compound & symmetry & system & functional & remark & result \\
\hline
CoFeAu$_2$F$_{12}$ & P$\bar{1}$, No. 2 & - & HSE06 & - & largest local magnetic moment (spin contribution) 4.302 μ_B \\
palladium & R$\bar{3}$m, No. 166 & (0001) face, 13.6 Å thin film & HSEsol & - & density of electronic states g(E) within roughly 0.2 eV on either side of the Fermi level 1.492 states/eV per atom \\
CdGePAs & Cc, No. 9 & (010) face, 16.5 Å thin film & HSE06 & - & conduction band minimum below the vacuum level 4.20 eV \\
YNi4Ga2Al & R-3m & (11-20) surface, 4.0 Å film & PBEsol & - & WF 4.37 eV \\
Cr$_2$Ti & Fd$\bar{3}$m, No. 227 & tantalum dopant on a chromium site, 1 out of 16 & PBEsol & - & density of electronic states g(E) within roughly 0.4 eV on either side of the Fermi level 0.718 states/eV per atom \\
Bi$_3$PdZr$_2$ & P$\bar{4}$m2, No. 115 & - & PBEsol+DMFT & - & calculated band gap 0.00 eV \\
digallium pentatelluride & - & two-dimensional (2D) nanosheet & PBEsol & - & conduction band minimum below the vacuum level 4.00 eV \\
TlNi$_2$Se$_2$ & I4/mmm, No. 139 & (101) face, 11.0 Å thin film & PBEsol & - & WF 4.86 eV \\
Cu2ZnSnS4 & I-42m & Pt substituting for Sn, 1 in 4 & optPBE-vdW & - & calculated energy gap between occupied and unoccupied states 0.000 eV \\
NbVO5 & Pnma & Au substituting for V, 1 in 4 & TASK & doubtful: the moment doesn't fit the electron count, so bands are partly filled on this k-mesh & calculated largest energy gap near the Fermi level 0.360 eV; calculated energy gap between occupied and unoccupied states 0.000 eV \\
LaIr2SnSb & P4/nmm & - & r2SCAN+SOC & - & density of electronic states g(E) within roughly 0.2 eV on either side of the Fermi level 0.539 states/eV per atom \\
RhKCsF$_6$ & P3m1, No. 156 & - & HSE06 & - & largest local magnetic moment (spin contribution) 0.805 μ_B \\
Mn2FeGa & - & (110) film, about 8 Å thick, with Sn for the outermost Ga & PBEsol & doubtful: the cells may be in different spin or electronic states, so their differences needn't come from the stated change & WF 4.59 eV \\
ordered In$_{0.75}$Ga$_{0.25}$As & Pmm2, No. 25 & neutral gallium self-interstitial, 32 atoms per supercell, pure elements as reference & vdW-DF-cx & doubtful: it includes the strain energy of another functional's geometry & formation enthalpy 2.28 eV \\
Ga$_2$Mg & Fd$\bar{3}$m, No. 227 & neutral vacancy on the magnesium sublattice, supercell of 48 atoms & vdW-DF2 & doubtful & density of electronic states g(E) within roughly 0.4 eV on either side of the Fermi level 0.546 states/eV per atom \\
Zn$_2$CdSTe$_2$ & P3m1, No. 156 & selenium dopant on a sulfur site, 1 out of 9 & r2SCAN & - & a 4.282 Å; cell length c 10.42 Å; average bond length at the dopant site (4 nearest neighbors) 2.614 Å; change in cell volume per atom 0.481 % \\
InZn$_2$Au$_2$ & P4/mbm, No. 127 & (100) face, 11.7 Å thin film & PBEsol+SOC & - & density of electronic states g(E) within roughly 0.2 eV on either side of the Fermi level 0.332 states/eV per atom \\
LaBa$_8$ & I4/mmm, No. 139 & (100) face, 19.0 Å thin film & HSE06 & - & density of electronic states g(E) within roughly 0.2 eV on either side of the Fermi level 1.515 states/eV per atom \\
Co$_2$Fe & C2/m, No. 12 & (001) face, 4.0 Å thin film & PBEsol+DMFT & - & largest lasting magnetic moment of any d shell in the paramagnetic regime 2.571 μ_B; maximum instantaneous local moment of a d shell 2.783 μ_B \\
CoFe$_5$ & P$\bar{3}$m1, No. 164 & zinc dopant on an iron site (site 2 of 5), 10% Zn doping & r2SCAN & - & a 2.520 Å; cell length c 26.12 Å; average bond length at the dopant site (12 nearest neighbors) 2.573 Å; change in cell volume per atom 21.32 % \\
SnAu$_2$Sb & R3m, No. 160 & (11$\bar{2}$0) face, 8.3 Å thin film & MACE-MPA-0 (machine-learned potential) & - & surface energy σ 0.32 J/m^2 \\
D022 vanadium trialuminide & - & iridium dopant on a vanadium site, 1 out of 9 & SOGGA11 & - & substitution energy E$_{sub}$ -0.34 eV \\
MoSnIn$_2$O$_8$ & Cmmm, No. 65 & neutral molybdenum on the indium site, supercell of 24 atoms & r2SCAN & - & average outward relaxation of the first-neighbor shell around the defect -0.162 Å; largest host-atom relaxation distance 0.228 Å \\
CdNaSbS$_3$ & C2/c, No. 15 & (110) face, 8.5 Å thin film & HSE06 & - & ionization energy 5.22 eV \\
ordered Ga$_{1.5}$Al$_{1.5}$BP$_4$ & R3m, No. 160 & nitrogen dopant on a phosphorus site (site 1 of 8), 1 out of 24 & r2SCAN & - & mean distance between the dopant and the closest atom 1.271 Å; change in cell volume per atom 3.273 % \\
Al$_2$Ni$_5$CoNb$_4$ & Amm2, No. 38 & - & r2SCAN+rVV10 & - & enthalpy of formation -0.33 eV atom⁻¹ \\
W$_2$GaCuO$_8$ & C2/c, No. 15 & phosphorus dopant on an oxygen site (next to 1 Cu and 2 W), 1 out of 32 & r2SCAN & - & M$_{tot}$ per cell 1 μ_B; largest local magnetic moment (spin contribution) 0.325 μ_B \\
ferruccite (sodium tetrafluoroborate) & Cmcm, No. 63 & (100) face, 10.2 Å thin film & r2SCAN & - & ionization energy 9.95 eV \\
IrYLa$_2$O$_7$ & Ama2, No. 40 & - & HISS & doubtful: it includes the strain energy of another functional's geometry & ΔE$_{mix}$ vs. Cmcm La$_3$IrO$_7$ and Cmcm Y$_3$IrO$_7$ -5.690 meV per atom \\
niobium ditelluride & P6$_3$/mmc, No. 194 & - & rev-vdW-DF2 & - & density of electronic states g(E) within roughly 0.4 eV on either side of the Fermi level 0.669 states/eV per atom \\
GaLiSSe & Cc, No. 9 & - & HSE06 & - & volume 21.7 Å³ per atom \\
Zn3Al & P4/mmm & - & vdW-DF3-opt1 & - & density of electronic states g(E) within roughly 0.4 eV on either side of the Fermi level 0.312 states/eV per atom \\